Calculated properties

We ran rev-vdW-DF2 on the reaction CH2C(O)CHNC* → CH2C(CH)O* + CN* on Cu(111) (remark: this method missed its lab check) and found that its activation energy from the adsorbed reactant is 1.29 eV.
We ran RPBE//rev-vdW-DF2 on the reaction CH3CCH* → CH3CC* + H* on Al/Ir-terminated IrAl(110) and found that its activation energy from the adsorbed reactant is 1.53 eV and its Ea,app (from the gas-phase reactant) is -0.29 eV.
We ran rev-vdW-DF2 on the reaction C2H2* → 2 CH* on W(110) (remark: this method missed its lab check) and found that its activation energy from the adsorbed reactant is 1.08 eV and its Ea,app (from the gas-phase reactant) is -3.45 eV.
When CH3C(CH)N* → CH3CN* + CH* on Mo(110) is calculated with rev-vdW-DF2 (remark: this method missed its lab check), the activation energy from the adsorbed reactant is 0.61 eV.
When the reaction RuO(chd)* → Ru(chd)* + O* on Ru(10-15) (chd: 1,3-cyclohexadiene) is calculated with rev-vdW-DF2 (remark: this method missed its lab check), the activation energy from the adsorbed reactant is 0.66 eV.
When dissociation of adsorbed SiCl3I into SiCl3* and I* on Si-terminated t-MoSi2(112) (tetragonal) is calculated with r2SCAN+rVV10//rev-vdW-DF2 (remark: the same calculation in rev-vdW-DF2 missed its lab check), the activation energy from the adsorbed reactant is 0.50 eV and the Ea,app (from the gas-phase reactant) is -0.04 eV.
When the reaction MoO2(HBr)(NH)* → MoO2(NH)* + HBr* on Mo/N-terminated β-Mo2N(001) is calculated with RPBE//rev-vdW-DF2 (remark: only an estimate, as no saddle converged), the activation energy from the adsorbed reactant is 0.57 eV.
When NH* + * → H* + N* on Rh(211), with * a surface site is calculated with rev-vdW-DF2 (remark: this method missed its lab check), the activation energy from the adsorbed reactant is 1.06 eV.
When SiH2N(CH3)2_ad → SiHN(CH3)2_ad + H_ad on TiSi2(021) (C49 phase, Si termination, axes b > c > a) is calculated with RPBE//rev-vdW-DF2, the activation energy from the adsorbed reactant is 0.19 eV.
We ran rev-vdW-DF2 on the reaction Co(CH3NC(CH3)NCH2)(Me-amd)* → Co(Me-amd)* + CH3NC(CH3)NCH2* on Co(0001) (Me-amd: N,N'-dimethylacetamidinate) (remark: this method missed its lab check) and found that its activation energy from the adsorbed reactant is 0.94 eV.
When CF3C(O)O(ads) → CF2C(O)O(ads) + F(ads) on the Ir(111) surface is calculated with RPBE//rev-vdW-DF2 (remark: the barrier may be too low, as DFT didn't follow the whole path), the activation energy from the adsorbed reactant is 1.77 eV.
When Al(CH3)Cl(ads) → AlCl(ads) + CH3(ads) on mixed-terminated (Al/Sc) Al3Sc(111) is calculated with rev-vdW-DF2 (remark: this method missed its lab check), the activation energy from the adsorbed reactant is 1.13 eV.